Calculated properties

Sc2MnPd9 (space group P4/mmm), neutral O interstitial, 24-atom cell, from the pure elements by WC (remark: doubtful: it includes the strain energy of another functional's geometry) -> defect formation enthalpy ΔH$_f$ -1.11 eV